DFT results

Calculations on Ca3GaO in Pm-3m with LDA (remark: doubtful) yield a lowest optical phonon at the zone centre (negative if imaginary) of 110.8 cm⁻¹.